First-principles data

Q: What does r2SCAN with semicore states give for an O atom (bonded to 1 Ga and 3 Zn at 1.85 to 2.09 Å) in amorphous InGaZnO4 (cooled at 3 K/ps) (defect-free, quenched sample 4) (remark: such values missed their lab check; a learned potential made the glass)?
A: The C_Q(¹⁷O) is -3.13 MHz.